Simulation summary

PBEsol run on Mn2FePt3 (Pmmm) (remark: not the ground state; doubtful) finished: magnetic moment = 1.88 μB per atom
PBEsol run on Fe2CoNi (P2/m, No. 10), uniaxial [010] strain of -2% finished: magnetic moment = 1.86 μB per atom
PBEsol run on antiperovskite Mn3AlN (Pm-3m) finished: magnetic moment = 0.57 μB per atom
PBEsol run on TiVO4 (I-4m2, No. 119), (110) biaxial strain, ε = -1% finished: magnetic moment = 0.15 μB per atom
PBE run on ZrTiSe4 (P4/mmm) finished: magnetic moment = 0.10 μB per atom
LDA run on RuCoB (Fmmm, No. 69) finished: magnetic moment = 0.43 μB per atom
LDA run on FeO (iron(II) oxide) (Fm-3m, No. 225), biaxially strained by +2% in the (001) plane, cell otherwise fixed (remark: doubtful) finished: magnetic moment = 1.94 μB per atom
PBE+D3(BJ) run on GaVS2Se2 (Pm, No. 6), sheared by +3.6% between the [001] and [010] axes finished: magnetic moment = 0.05 μB per atom
rVV10 run on VReTe4 (P-6m2, No. 187), at p = 0.5 GPa finished: magnetic moment = 0.17 μB per atom
PBEsol run on Co2Si (dicobalt silicide) (Fm-3m, No. 225) finished: magnetic moment = 0.18 μB per atom
vdW-DF run on ZnNi3O4 (R-3m), +2% biaxial strain in the (0001) plane finished: magnetic moment = 0.00 μB per atom
PBE run on Fe7Co (Cmmm, No. 65) finished: magnetic moment = 2.23 μB per atom
PBE run on A-type neodymium oxide finished: magnetic moment = 1.20 μB per atom
PBE+U run on Ba2CoAlO5 (Imma) finished: magnetic moment = 0.00 μB per atom
PBEsol run on MnFeBr4, two-dimensional (2D) nanosheet finished: magnetic moment = 1.50 μB per atom
PBE run on RuCoNiAl3 (P4mm, No. 99), lattice fixed to that of RuIrNiAl3 finished: magnetic moment = 0.02 μB per atom
r2SCAN run on NbVO4 (I4_1md, No. 109), lattice fixed to that of TiVO4 finished: magnetic moment = 0.33 μB per atom
PBE run on TaVO4 (Cmmm, No. 65), lattice fixed to that of TaWO4 finished: magnetic moment = 0.29 μB per atom
PBE run on bcc Fe (Im-3m), +2% biaxial strain in the (001) plane finished: magnetic moment = 2.27 μB per atom [measured: unstrained Fe (bcc, Im-3m): saturation moment per atom 2.2 μB (0 K)]
r2SCAN run on InSbNi2O6 (R3, No. 146), (0001) biaxial strain, ε = -1% finished: magnetic moment = 0.00 μB per atom
WC run on CoNiAl (P3m1, No. 156), (10-10) biaxial strain, ε = -2.25% finished: magnetic moment = 0.28 μB per atom
WC run on VMoCl4 (P2/m, No. 10) (remark: doubtful) finished: magnetic moment = 0.27 μB per atom
r2SCAN run on KLaRu2O6 (I-42m, No. 121) finished: magnetic moment = 0.40 μB per atom
PBEsol run on face-centered cubic cobalt finished: magnetic moment = 1.58 μB per atom [measured: saturation moment per atom 1.7 μB (fcc, approximate value)]
r2SCAN run on ordered Ni3Ga0.5Al0.5 (P4/mmm, No. 123) finished: magnetic moment = 0.22 μB per atom
PBE+U run on SrCu3Cr4O12 (Im-3, No. 204) finished: magnetic moment = 0.25 μB per atom
PBEsol run on CuRuCoNi (F-43m, No. 216) finished: magnetic moment = 0.97 μB per atom
PBEsol run on FeTaS4 (P-6m2, No. 187) finished: magnetic moment = 0.23 μB per atom
PBE+D3(BJ) run on WVS4 (P-6m2, No. 187), (0001) biaxial strain, ε = +0.5% finished: magnetic moment = 0.13 μB per atom
r2SCAN run on Ba3Fe2TiO8 (Ama2) finished: magnetic moment = 0.00 μB per atom
PBE run on Na2CrFeF6 (C2/m), -3% biaxial strain in the (001) plane, other dimensions held finished: magnetic moment = 0.76 μB per atom
PBE run on Y3ZrFe14B6 (P6/mmm, No. 191) finished: magnetic moment = 0.89 μB per atom